First-principles data

Formula & Space group & System & Functional & Remark & Result \\
\hline
bixbyite In2O3 & - & molybdenum dopant on an indium site (Mo_In), at the In site with 6 O neighbors (average distance 2.19 Å), spin moment 1 μB in the +2 charge state and 2 μB in the +1 charge state, with the +2 charge state in a metastable structure & HSE & - & (+1/+2) defect level above the top of the valence band 2.16 eV; (+1/+2) defect level below the bottom of the conduction band 0.45 eV \\
the reaction Mo((CH3)3CN)2(N(CH3)2)2* → Mo((CH3)3CN)2(CH3NCH2)(N(CH3)2)* + H* on Mo(110) precovered with 1.1 (CH3)3CN per nm² & - & 1.75 nm² cell & harmonic transition-state theory on optB88-vdW//rev-vdW-DF2 & the same calculation in rev-vdW-DF2 missed its lab check on clean surfaces' barriers; an adsorbed state may be short-lived; may be too fast, as any rise to the separated fragments isn't counted & decadic logarithm of the forward rate coefficient in s⁻¹ at 200 °C 9.5; decadic logarithm of the forward rate coefficient in s⁻¹ at 300 °C 10.1; decadic logarithm of the forward rate coefficient in s⁻¹ at 400 °C 10.6 \\
Mg-substituted polar orthorhombic ZrO2 with Mg on 6.25% of cation sites and 3.12% of the O sites vacant to compensate it & - & (001) film, in-plane biaxial strain 0%, a single quasi-random Zr30Mg2O62 configuration & GGA-PBEsol & not checked against measurements & ⟨ε_∞⟩ 5.33 \\
Ru & P63/mmc, #194 & uniaxial tension along [0001] superimposed on a constant hydrostatic pressure of 8 GPa, other stress components relaxed, stress and strain relative to the hydrostatic state & r²SCAN & past the first instability in r2SCAN & true stress at 25% elongation 57.2 GPa \\
reaction star-C4* → CCC* + C* on Ru/Si-terminated CsCl-type RuSi(110) & - & star-C4: three bare carbon atoms around a fourth & RPBE//rev-vdW-DF2 & - & transition-state energy relative to the adsorbed reactant 1.26 eV \\
polar tetragonal (P4mm) KNbO3(001) slab between the (001) faces of two short-circuited vanadium electrodes & - & NbO2-terminated film of 17 cation planes, bcc V electrodes coherently strained to the film, sharp interfaces, monodomain & LDA on r2SCAN+rVV10 geometries & the same calculation in r2SCAN+rVV10 missed its lab check; the electrode is strained by up to 5.8%; sensitive to spin; carriers spilled into the film in r2SCAN+rVV10, so barriers and fields reflect a pinned band edge, not the interface; includes any change in the interface's bonding & ferroelectric modulation of the electron barrier height (polarisation away from minus towards the electrode) 0.68 eV \\
SiZr2 & I4/mcm, #140 & at the r2SCAN equilibrium geometry & r²SCAN & - & ballistic conductance per unit area across the (001) plane 0.524 ×10¹⁵ S/m²; ballistic conductance per unit area across the (100) plane 0.295 ×10¹⁵ S/m²; ballistic conductance per unit area across the (110) plane 0.291 ×10¹⁵ S/m²; ballistic conductance per unit area across the (101) plane 0.460 ×10¹⁵ S/m²; ballistic conductance per unit area across the (111) plane 0.422 ×10¹⁵ S/m² \\
symmetric Σ29 (730) [001] tilt boundary in fcc iridium & - & - & RPBE & not checked against measurements & work of separation (W_sep) 3.92 J m⁻² \\
wurtzite OZn & P63mc, #186 & vacancy-copper pair (V_Zn–Cu_Zn), charge -1, spin 1, about Cs symmetry, nucleus: Zn with 4 O at 1.95 to 2.03 Å, 3.22 Å from the atom with the most spin, mean of 2 alike & HSE & the isotropic part lacks core polarization & ⁶⁷Zn isotropic hyperfine interaction A_iso -2.60 MHz; ⁶⁷Zn anisotropic hyperfine constant b (A∥ = a + 2b) -0.41 MHz \\
amorphous Si2N2O & - & one He atom, at one cell's bottleneck, in a ring of 6 Si, 5 N and 1 O atoms, centred 1.97 Å from the nearest atom of the undisturbed glass, closest contact He to O 2.09 Å & transition-state theory on r2SCAN+rVV10 & not checked against measurements; a learned potential made the glass; uncertain by an order of magnitude or more; a real film may be far more permeable & decadic logarithm of the gas permeability coefficient in mol·m⁻¹·s⁻¹·Pa⁻¹ for that cell at infinite dilution and 25 °C -26.4; decadic logarithm of the gas permeability coefficient in mol·m⁻¹·s⁻¹·Pa⁻¹ for that cell at infinite dilution and 200 °C -21.6; decadic logarithm of the gas permeability coefficient in mol·m⁻¹·s⁻¹·Pa⁻¹ for that cell at infinite dilution and 400 °C -19.2; decadic logarithm of the gas permeability coefficient in mol·m⁻¹·s⁻¹·Pa⁻¹ for that cell at infinite dilution and 900 °C -16.7 \\
Cl/Si(100)-(2×1) with Cl-Si-Si-Cl dimers & - & etch step (*Si)2(*SiCl)SiCl + HF(g) → (*Si)2(*SiCl)SiF + HCl(g) (HF replacing Cl), 1.18 nm² surface cell & HSE06-D3(BJ)//r2SCAN+rVV10 with a ωB97M-V cluster correction & r2SCAN+rVV10 missed its lab check on barriers & activation energy from the adsorbed state 1.23 eV; relative TS energy (separated reactants = 0) 1.11 eV; E(TS) − E(adsorbed products) 1.39 eV \\
monolayer Ga2Se3 in the α-In2Se3 structure & - & in a form with sixfold metals and the middle anion moved along a lattice vector, on the polar form's lattice & GGA-PBEsol & not checked against measurements & E − E_polar 80.33 meV per 5-atom cell \\
anatase TiO2 with 2 Zn for Ti and 4 Ta for Ti in 12 formula units & - & lowest arrangement found, stress-free, space group P-1, the ideal anatase cell's axes a ≤ b & r2SCAN+rVV10 & not checked against measurements & lattice parameter along the a axis 3.810 angstrom; cell length b 3.811 angstrom; c 9.902 angstrom; V/Z 35.95 Å3; largest deviation of α, β or γ from 90° 0.1 ° \\
electron-impact cracking of CoCl(NH2) gas to Co(NH2)⁺ + Cl + 2e⁻ & - & - & CCSD(T)//ωB97X-D3(BJ) & not checked against measurements & reaction threshold energy from thermochemistry at 0 K 11.85 eV \\
ion-pair dissociation of gaseous CoBr into Co⁺ and Br⁻ by electron impact & - & - & CCSD(T)//ωB97X-D3(BJ) & not checked against measurements & reaction threshold energy from thermochemistry at 0 K 7.64 eV \\
a-Al2O3 with a surface OH coverage of 7.2 per nm² & - & reaction O-H* + Ru(tmm)(CO)3 → O-Ru(CO)3(tmm·H)* (Ru(tmm)(CO)3 = tricarbonyl(trimethylenemethane)ruthenium) at a full inhibitor layer of ethanol (bound by EtOH + OH* → C2H5O* + H2O; 5.4 per nm²), less one molecule per cell,, 1.11 nm² slab cell, gas phase at 10 Pa & transition-state theory on ωB97M-V//r2SCAN+rVV10 & not checked against measurements; one patch of a glass that a learned potential made; the slab has a lower form; with estimated vibrations & base-10 logarithm of the unimolecular rate constant from the adsorbed state in s⁻¹ at 250 °C -18.0 \\